First-principles data

Ta<sub>3</sub>O<sub>7</sub>F (space group Cmmm) by DFT (r2SCAN) → B<sub>0</sub> 256 GPa